Simulation summary

Crystal  Case  Theory  Remark  Result
a parallel bilayer of WS2 in AbA BcB stacking  sites lettered from the bottom, anions in capitals  rev-vdW-DF2 with spin-orbit coupling  not checked against measurements  valence-band maximum (VBM) at Γ vs. vacuum above the slab -5.576 eV; fraction of the VBM state localized on layer 1 from the bottom 46 %; fraction of the VBM state localized on layer 2 from the bottom 54 %; vacuum-aligned CBM at fractional position 0.53 along Γ→K (top-side vacuum reference) -4.301 eV; fraction of the CBM probability density in layer 1 from the bottom 62 %; fraction of the CBM probability density in layer 2 from the bottom 38 %
a 3-layer stack of WSe2 in AbA BcB CaC stacking  sites lettered from the bottom, anions in capitals  rev-vdW-DF2  not checked against measurements  valence band maximum with respect to the top-surface vacuum level -5.185 eV; CBM energy referenced to the top-surface vacuum level -4.017 eV
3-layer stack of MoSi2N4 in AbBcBbA BaAcAaB AbBcBbA stacking  stacking listed bottom to top, anions in uppercase  DFT-LDA  not checked against measurements  valence band maximum with respect to the top-surface vacuum level -5.476 eV; CBM energy referenced to the top-surface vacuum level -3.813 eV
Janus WSSe (S-W-Se from bottom to top) on monolayer MoSe2 with AbA BaB stacking  bottom-up stacking notation, uppercase anions, strained into a commensurate 1×1 cell  HSE06 on r²SCAN+rVV10 geometries  not checked against measurements  valence-band maximum (VBM) at Γ vs. vacuum above the slab -4.933 eV; fraction of the VBM state localized on layer 1 from the bottom 50 %; fraction of the VBM state localized on layer 2 from the bottom 50 %; conduction band minimum at K relative to the top vacuum level -3.443 eV; fraction of the CBM probability density in layer 1 from the bottom 0.00 %; fraction of the CBM probability density in layer 2 from the bottom 100 %